Crystal	Symmetry	Functional	Modulus of rigidity (G) [GPa]	Elastic modulus (E) [GPa]
BeHfTe	P63/mmc	r2SCAN+rVV10	29	72
Bi3RuNb12O36	P1	r²SCAN	62	146
Zr3Tc2Tl	P4/mmm	r²SCAN	54	144
InGaAsP	R3m	r²SCAN	39	97
ilmenite-type ZnGeO3	R-3	r²SCAN	63	169
RuAs	Pnma	r²SCAN	86	223
Ti6C5	C2/m	r²SCAN	173	408
FeGa7Mo8O32	Fmm2	r2SCAN+U	103	267
Ti2PTe2	R-3m	r2SCAN+D4	26	64
Y2Zr3Ge4	Pnma	LDA	67	170
Zr2NiP	P2_1/m	r²SCAN	91	230
Cu7Ag	P4/mmm	r²SCAN	47	129
CoCrTeO6	P2_12_12	r2SCAN+U+rVV10	37	94
LaAuSb2	P4/nmm	r²SCAN	29	77
LaMg6Sn2	C2/m	r²SCAN	20	52
Mg2As2O7	C2	r²SCAN	54	141
SnV4O12	C2/c	r²SCAN	43	105
Ca5Zr3F22	P2_12_12	r2SCAN+rVV10	43	113
Zr2Mo3Ir	P6_3/mmc	r²SCAN	67	183
antiperovskite Mn3InN	-	r2SCAN+rVV10	66	164
Ba3V2O8	R-3m	r2SCAN+rVV10	38	99
CeB4	P4/mbm	r2SCAN+rVV10	178	404
HfZr2N4	Cmc2_1	r²SCAN	130	331
Cs3IO5	P4/nmm	r²SCAN	10	27